DFT results

When Au2Y [I4/mmm, tetragonal] is calculated with DFT-r2SCAN, the interband part of Im ε(ω) at a photon energy of 0.5 eV is 6.7, the interband part of Im ε(ω) at a photon energy of 0.75 eV is 9.3, the interband part of Im ε(ω) at a photon energy of 1 eV is 11, the interband part of Im ε(ω) at a photon energy of 1.25 eV is 15, the interband part of Im ε(ω) at a photon energy of 1.5 eV is 21 and the interband part of Im ε(ω) at a photon energy of 2 eV is 21.

When Al5Si2Y4 [P2/m, monoclinic] is calculated with DFT-r2SCAN, the interband part of Im ε(ω) at a photon energy of 3 eV is 14 and the interband part of Im ε(ω) at a photon energy of 5 eV is 8.0.

We ran r²SCAN+rVV10 on Ba3Zn2Sb2As2 [C2/m] and found that its interband part of Im ε(ω) at a photon energy of 0.5 eV is 2.8, its interband part of Im ε(ω) at a photon energy of 0.75 eV is 1.2, its interband part of Im ε(ω) at a photon energy of 1 eV is 1.5, its interband part of Im ε(ω) at a photon energy of 1.25 eV is 2.3, its interband part of Im ε(ω) at a photon energy of 1.5 eV is 2.4 and its interband part of Im ε(ω) at a photon energy of 2 eV is 5.8.

When CuRu5Si4 [P4/mmm, tetragonal] is calculated with DFT-r2SCAN, the interband part of Im ε(ω) at a photon energy of 3 eV is 14 and the interband part of Im ε(ω) at a photon energy of 5 eV is 8.5.

When Tb2ReC2 [Pnma] is calculated with DFT-r2SCAN, the interband part of Im ε(ω) at a photon energy of 0.5 eV is 27, the interband part of Im ε(ω) at a photon energy of 0.75 eV is 22, the interband part of Im ε(ω) at a photon energy of 1 eV is 17, the interband part of Im ε(ω) at a photon energy of 1.25 eV is 16, the interband part of Im ε(ω) at a photon energy of 1.5 eV is 18 and the interband part of Im ε(ω) at a photon energy of 2 eV is 14.

When BaGe2Pd5 [Immm, orthorhombic] is calculated with DFT-r2SCAN, the interband part of Im ε(ω) at a photon energy of 0.5 eV is 57, the interband part of Im ε(ω) at a photon energy of 0.75 eV is 38, the interband part of Im ε(ω) at a photon energy of 1 eV is 26, the interband part of Im ε(ω) at a photon energy of 1.25 eV is 21, the interband part of Im ε(ω) at a photon energy of 1.5 eV is 20 and the interband part of Im ε(ω) at a photon energy of 2 eV is 17.

We ran DFT-r2SCAN on Mg4AuZn3 [R-3m] and found that its interband part of Im ε(ω) at a photon energy of 0.5 eV is 79, its interband part of Im ε(ω) at a photon energy of 0.75 eV is 52, its interband part of Im ε(ω) at a photon energy of 1 eV is 76, its interband part of Im ε(ω) at a photon energy of 1.25 eV is 55, its interband part of Im ε(ω) at a photon energy of 1.5 eV is 26 and its interband part of Im ε(ω) at a photon energy of 2 eV is 9.1.

We ran DFT-r2SCAN on Ta2VW5 [I4/mmm, tetragonal] and found that its interband part of Im ε(ω) at a photon energy of 3 eV is 18 and its interband part of Im ε(ω) at a photon energy of 5 eV is 22.

We ran r²SCAN+U on Cu3LaO12Ti4 [Im-3, cubic] and found that its interband part of Im ε(ω) at a photon energy of 0.5 eV is 0.03, its interband part of Im ε(ω) at a photon energy of 0.75 eV is 0.79, its interband part of Im ε(ω) at a photon energy of 1 eV is 1.0, its interband part of Im ε(ω) at a photon energy of 1.25 eV is 0.98, its interband part of Im ε(ω) at a photon energy of 1.5 eV is 0.52 and its interband part of Im ε(ω) at a photon energy of 2 eV is 0.77.

When HfN4Sc2Ti [P2/m, monoclinic] is calculated with DFT-r2SCAN, the interband part of Im ε(ω) at a photon energy of 3 eV is 2.8 and the interband part of Im ε(ω) at a photon energy of 5 eV is 6.4.

When Si2Sn2Y3 [C2/m, monoclinic] is calculated with DFT-r2SCAN, the interband part of Im ε(ω) at a photon energy of 3 eV is 16 and the interband part of Im ε(ω) at a photon energy of 5 eV is 9.2.

We ran DFT-r2SCAN on antiperovskite CLa3Pb and found that its interband part of Im ε(ω) at a photon energy of 3 eV is 15 and its interband part of Im ε(ω) at a photon energy of 5 eV is 8.6.

When GaInRh2Sc4 [R-3m, rhombohedral] is calculated with DFT-r2SCAN, the interband part of Im ε(ω) at a photon energy of 0.5 eV is 71, the interband part of Im ε(ω) at a photon energy of 0.75 eV is 41, the interband part of Im ε(ω) at a photon energy of 1 eV is 15, the interband part of Im ε(ω) at a photon energy of 1.25 eV is 8.9, the interband part of Im ε(ω) at a photon energy of 1.5 eV is 7.4 and the interband part of Im ε(ω) at a photon energy of 2 eV is 5.7.

When C2NZr8 [C2/m, monoclinic] is calculated with DFT-r2SCAN, the interband part of Im ε(ω) at a photon energy of 3 eV is 12 and the interband part of Im ε(ω) at a photon energy of 5 eV is 8.5.

We ran DFT-r2SCAN on PtRh4V [Cmmm, orthorhombic] and found that its interband part of Im ε(ω) at a photon energy of 0.5 eV is 146, its interband part of Im ε(ω) at a photon energy of 0.75 eV is 117, its interband part of Im ε(ω) at a photon energy of 1 eV is 87, its interband part of Im ε(ω) at a photon energy of 1.25 eV is 89, its interband part of Im ε(ω) at a photon energy of 1.5 eV is 72 and its interband part of Im ε(ω) at a photon energy of 2 eV is 43.

We ran DFT-r2SCAN on Cu3Pt5 [R-3m, rhombohedral] and found that its interband part of Im ε(ω) at a photon energy of 0.5 eV is 104, its interband part of Im ε(ω) at a photon energy of 0.75 eV is 53, its interband part of Im ε(ω) at a photon energy of 1 eV is 39, its interband part of Im ε(ω) at a photon energy of 1.25 eV is 30, its interband part of Im ε(ω) at a photon energy of 1.5 eV is 24 and its interband part of Im ε(ω) at a photon energy of 2 eV is 16.

When CdHg2Ti [P4/mmm, tetragonal] is calculated with DFT-r2SCAN, the interband part of Im ε(ω) at a photon energy of 3 eV is 24 and the interband part of Im ε(ω) at a photon energy of 5 eV is 5.4.

We ran DFT-r2SCAN on BC2Ta4 [Cmcm, orthorhombic] and found that its interband part of Im ε(ω) at a photon energy of 3 eV is 14 and its interband part of Im ε(ω) at a photon energy of 5 eV is 12.

We ran DFT-r2SCAN on Ag2InSc4Zn [R-3m, rhombohedral] and found that its interband part of Im ε(ω) at a photon energy of 0.5 eV is 24, its interband part of Im ε(ω) at a photon energy of 0.75 eV is 8.4, its interband part of Im ε(ω) at a photon energy of 1 eV is 10, its interband part of Im ε(ω) at a photon energy of 1.25 eV is 15, its interband part of Im ε(ω) at a photon energy of 1.5 eV is 13 and its interband part of Im ε(ω) at a photon energy of 2 eV is 12.

We ran DFT-r2SCAN on Y5CS4 [I4/mmm] and found that its interband part of Im ε(ω) at a photon energy of 3 eV is 3.4 and its interband part of Im ε(ω) at a photon energy of 5 eV is 4.6.

We ran DFT-r2SCAN on Al4CuRh3 [Pmmm, orthorhombic] and found that its interband part of Im ε(ω) at a photon energy of 0.5 eV is 59, its interband part of Im ε(ω) at a photon energy of 0.75 eV is 36, its interband part of Im ε(ω) at a photon energy of 1 eV is 30, its interband part of Im ε(ω) at a photon energy of 1.25 eV is 25, its interband part of Im ε(ω) at a photon energy of 1.5 eV is 20 and its interband part of Im ε(ω) at a photon energy of 2 eV is 14.

We ran r²SCAN+rVV10 on AgMgSe4Sn [Imma, orthorhombic] and found that its interband part of Im ε(ω) at a photon energy of 3 eV is 4.7 and its interband part of Im ε(ω) at a photon energy of 5 eV is 7.9.

We ran DFT-r2SCAN on ErCr2Si2 [I4/mmm] and found that its interband part of Im ε(ω) at a photon energy of 3 eV is 19 and its interband part of Im ε(ω) at a photon energy of 5 eV is 7.3.

When Bi2FLa2OS4 [P-4m2, tetragonal] is calculated with DFT-r2SCAN, the interband part of Im ε(ω) at a photon energy of 0.5 eV is 23, the interband part of Im ε(ω) at a photon energy of 0.75 eV is 14, the interband part of Im ε(ω) at a photon energy of 1 eV is 3.3, the interband part of Im ε(ω) at a photon energy of 1.25 eV is 1.3, the interband part of Im ε(ω) at a photon energy of 1.5 eV is 0.87 and the interband part of Im ε(ω) at a photon energy of 2 eV is 2.3.